Computed values

Sr3As2O8 (space group R-3m, No. 166) by G₀W₀@r²SCAN, before the exciton -> one-shot GW bandgap before subtracting the exciton binding energy 7.32 eV
LiN3O4·2H2O (space group C2/c) by G₀W₀@r²SCAN, before the exciton -> one-shot GW bandgap before subtracting the exciton binding energy 6.65 eV
HoVO4 (space group I41/amd) by G₀W₀@r²SCAN, before the exciton (remark: 4f levels left out) -> one-shot GW bandgap before subtracting the exciton binding energy 5.20 eV
SnTi3O8 (space group P2, No. 3) by G₀W₀@r²SCAN, before the exciton -> one-shot GW bandgap before subtracting the exciton binding energy 4.16 eV
wadsleyite (Mg2SiO4) (space group Imma) by G₀W₀@r²SCAN, before the exciton -> one-shot GW bandgap before subtracting the exciton binding energy 8.36 eV
ZrTmKSe4 (space group Pnma, No. 62) by G₀W₀@r²SCAN, before the exciton (remark: 4f levels left out) -> one-shot GW bandgap before subtracting the exciton binding energy 1.93 eV
Li2O (space group Fm-3m) by G₀W₀@r²SCAN, before the exciton -> one-shot GW bandgap before subtracting the exciton binding energy 8.20 eV
TaAlBa2O6 (space group Fm-3m, No. 225) by G₀W₀@r²SCAN, before the exciton -> one-shot GW bandgap before subtracting the exciton binding energy 5.79 eV
MgZnO2 (space group P4/mmm) by G₀W₀@r²SCAN, before the exciton -> one-shot GW bandgap before subtracting the exciton binding energy 4.18 eV
Ba4Na2O5 (space group R-3m, No. 166) by G₀W₀@r²SCAN, before the exciton -> one-shot GW bandgap before subtracting the exciton binding energy 4.59 eV
TiV2MoO10 (space group P21) by G₀W₀@r²SCAN, before the exciton -> one-shot GW bandgap before subtracting the exciton binding energy 3.23 eV
BeWO4N2 (space group P63mc) by G₀W₀@r²SCAN, before the exciton -> one-shot GW bandgap before subtracting the exciton binding energy 7.87 eV
DyI3O9 (space group P21/c, No. 14) by G₀W₀@r²SCAN, before the exciton (remark: 4f levels left out) -> one-shot GW bandgap before subtracting the exciton binding energy 5.72 eV
Mo6Li12O23Se (space group P1, No. 1) by G₀W₀@r²SCAN, before the exciton -> one-shot GW bandgap before subtracting the exciton binding energy 5.62 eV
Sc2S3 (space group Fddd, No. 70) by G₀W₀@r²SCAN, before the exciton -> one-shot GW bandgap before subtracting the exciton binding energy 2.50 eV
behierite (TaBO4) by G₀W₀@r²SCAN, before the exciton -> one-shot GW bandgap before subtracting the exciton binding energy 5.63 eV